Computed values

DFT-PBEsol predicts that the (001) surface of BaIr2 (space group P4332) (6.7 Å film) has a work function of 3.36 eV.
DFT-PBEsol predicts that the (001) surface of HfZr2 (space group Cmcm) (10.1 Å film) has a work function of 4.32 eV.
DFT-PBEsol predicts that a (110) slab of Y$_5$Pd$_4$In (space group #123) (7.4 Å thick film) has a work function of 3.44 eV.
DFT-HSE06 gives the (111) surface of Co3Ni (space group Pm-3m) (6.0 Å film) (remark: doubtful: the cells may be in different spin or electronic states, so their differences needn't come from the stated change) a work function of 4.81 eV.
DFT-PBEsol gives the (001) surface of Mn3Si4 (space group I4/mmm) (9.2 Å film) a work function of 3.90 eV.
PBEsol+SOC predicts that the tetragonal PrPd2Si2 (100) surface (space group I4/mmm) (slab thickness = 4.1 Å) (remark: not the ground state) has a work function of 4.10 eV.
DFT-PBEsol gives the (100) surface of YCo2Si2 (space group I4/mmm) (11.5 Å film) a work function of 4.27 eV.
DFT-r2SCAN gives the (100) surface of Hf2Al (space group I4/mcm) (16.9 Å film) a work function of 3.25 eV.
DFT-r2SCAN gives a (100) slab of TaCo$_3$ (space group #139) (7.2 Å thick film) (remark: doubtful) a work function of 4.42 eV.
optPBE-vdW predicts that the (100) surface of Cu8Se (space group I4/mmm) (3.9 Å film) (remark: doubtful: the cells may differ in a second way, such as a distortion that only some of them made, so their differences needn't come from the stated change) has a work function of 4.32 eV.
vdW-DF-cx predicts that the (100) surface of Pd7Cu5 (space group C2/m) (10.8 Å film) has a work function of 5.04 eV.
DFT-HSE06 predicts that a (100) slab of Zr$_6$B$_2$CS$_3$ (space group #12) (22.5 Å thick film) has a work function of 3.54 eV.
DFT-PBEsol predicts that a (110) slab of MgLa$_3$Al$_2$ (space group #123) (5.3 Å thick film) has a work function of 2.67 eV.
DFT-HSE06 predicts that the (110) surface of Pt5PdCu4 (space group P4/mmm) (5.8 Å film) has a work function of 5.21 eV.
sX-LDA predicts that a (100) slab of Sr$_2$InSn (space group #11) (18.7 Å thick film) has a work function of 3.24 eV.
DFT-PBEsol predicts that a (11-20) film of Ca2Mg2Cu (about 8 Å thick (on the ordered crystal's own axes), with Sr for the outermost Ca) has a work function of 3.10 eV.
WC predicts that a (11$\bar{2}$0) slab of Ti$_4$BiN$_2$S (space group #187) (4.8 Å thick film) has a work function of 3.55 eV.
AM05 predicts that a (010) slab of La$_2$NiAu$_2$ (space group #12) (8.0 Å thick film) has a work function of 2.60 eV.
vdW-DF2 predicts that the (010) surface of TaIr5 (space group Cmmm) (5.8 Å film) has a work function of 5.45 eV.
AM05 gives a (010) slab of Y$_3$Co$_2$Sn$_3$ (space group #12) (4.3 Å thick film) a work function of 3.66 eV.
EV93 gives antimony at the selenium position in a sheet of Zr$_2$VSe$_6$ (site fraction 1/24) (remark: doubtful) a work function of 4.96 eV.
DFT-PBEsol gives a (10$\bar{1}$1)-oriented film of Cr$_8$Ru$_5$ (approximately 8 Å thick, with Mo on the outermost Cr sites) a work function of 4.47 eV.
mBEEF predicts that the (100) surface of ZrPS (space group P4/nmm) (3.6 Å film) has a work function of 4.87 eV.
DFT-PBEsol gives a (100) film of CaMn2NP (about 7 Å thick (on the ordered crystal's own axes)) a work function of 3.77 eV.